Simulation summary

1. gold oxide (Au3O4) in P2_1/c, platinum replacing gold (PtAu) (site 2 of 2), 1-in-12 replacement: DFT (PBEsol) substitution energy E_sub -0.86 eV
2. HgSrAs2O7 in P-1: r²SCAN+D3(BJ)+SOC calculated widest band gap in the vicinity of the Fermi level 2.066 eV, calculated HOMO-LUMO gap 2.066 eV